DFT-HSE06 run on Al5N2PSb2 [#44] (remark: doubtful: it includes the strain energy of another functional's geometry) finished: E_form = -0.48 eV atom⁻¹